First-principles data

Q: What does r²SCAN give for S replacing O (SO) (site 3 of 4) in Bi₅Fe₂O₁₂ (space group #2) (1 in 24) (remark: not the ground state)?
A: The average DOS within approximately ±0.4 eV of the Fermi level is 0.146 states/eV per atom, the spin polarization around the Fermi energy is -13.95 %, the total spin moment per cell is 11.98 Bohr magnetons and the largest local magnetic moment (spin contribution) is 3.146 Bohr magnetons.

Task: estimate the r²SCAN result for Zr replacing Hf (ZrHf) in TaHf₂Ca₃N₆ (space group #12) (1 in 6).
Answer: average DOS within approximately ±0.4 eV of the Fermi level 0.157 states/eV per atom

Task: estimate the PBEsol result for Co replacing Ni (CoNi) (next to 3 Cu and 9 Ni) in CuNi (space group #166) (6.25% Co).
Answer: average DOS within approximately ±0.4 eV of the Fermi level 0.964 states/eV per atom, spin polarization around the Fermi energy -25.89 % and largest local magnetic moment (spin contribution) 1.710 Bohr magnetons

Q: What does HSE06 give for Sn₂Si₂CGe₃ (space group #35)?
A: The average DOS within approximately ±0.4 eV of the Fermi level is 0.014 states/eV per atom.

Task: estimate the PBEsol result for NiPdCo₂ (space group #119).
Answer: average DOS within approximately ±0.4 eV of the Fermi level 1.142 states/eV per atom, spin polarization around the Fermi energy -69.94 % and largest local magnetic moment (spin contribution) 1.820 Bohr magnetons

Task: estimate the r²SCAN+SOC result for Hf4NbC4N (space group R-3m).
Answer: average DOS within approximately ±0.4 eV of the Fermi level 0.214 states/eV per atom

Q: What does r²SCAN give for a neutral Ni vacancy in MgRh2NiN (space group P4/mmm) (30-atom cell)?
A: The average DOS within approximately ±0.4 eV of the Fermi level is 0.652 states/eV per atom.

Task: estimate the BEEF-vdW result for Pd replacing Ir (PdIr) (site 1 of 2) in IrBa (space group #194) (1 in 16).
Answer: average DOS within approximately ±0.4 eV of the Fermi level 1.134 states/eV per atom